- orthorhombic LaSb3O9 (Cmcm, #63), Mg-on-La substitution: r²SCAN with HSE06 band edges (remark: further charges may be stable) (0/-1) charge transition level above the VBM 0.97 eV, (0/-1) charge transition level below the CBM 2.54 eV
- Zr3Hg (Pm-3n): r2SCAN calculated energy gap including spin-orbit interaction 0.00 eV